Calculated properties

According to r²SCAN, Sb<sub>2</sub>Sc<sub>3</sub>Te (I4/mmm, tetragonal) has an E<sub>surf</sub> for the lowest-energy termination of the most easily formed face of 0.45 J/m2 and a WF of the most easily formed facet in its most stable termination of 3.20 eV.
According to r²SCAN, Al<sub>5</sub>Ti (Cmmm, orthorhombic) has an E<sub>surf</sub> for the lowest-energy termination of the most easily formed face of 0.89 J/m2 and a WF of the most easily formed facet in its most stable termination of 4.13 eV.
At the r2SCAN+rVV10 level, CoSb<sub>3</sub>Zr<sub>5</sub> (P6<sub>3</sub>/mcm, hexagonal) shows an E<sub>surf</sub> for the lowest-energy termination of the most easily formed face of 1.32 J/m2 and a WF of the most easily formed facet in its most stable termination of 4.24 eV.
At the r²SCAN level, B<sub>4</sub>HfSc (Pmmm, orthorhombic) shows an E<sub>surf</sub> for the lowest-energy termination of the most easily formed face of 2.85 J/m2.
According to r²SCAN, C<sub>6</sub>Hf<sub>5</sub>Ta (C2/m, monoclinic) has an E<sub>surf</sub> for the lowest-energy termination of the most easily formed face of 1.79 J/m2 and a WF of the most easily formed facet in its most stable termination of 3.71 eV.
At the r²SCAN level, Bi<sub>2</sub>CoNi<sub>2</sub>S<sub>2</sub> (C2/m, monoclinic) shows an E<sub>surf</sub> for the lowest-energy termination of the most easily formed face of 0.22 J/m2 and a WF of the most easily formed facet in its most stable termination of 4.40 eV.
At the r²SCAN level, K2NiF4-type O<sub>4</sub>RuSr<sub>2</sub> shows an E<sub>surf</sub> for the lowest-energy termination of the most easily formed face of 0.78 J/m2 and a WF of the most easily formed facet in its most stable termination of 2.39 eV.
At the r²SCAN level, Fe3CoAl4 (P4/mmm) shows an E<sub>surf</sub> for the lowest-energy termination of the most easily formed face of 1.96 J/m2 and a WF of the most easily formed facet in its most stable termination of 4.55 eV.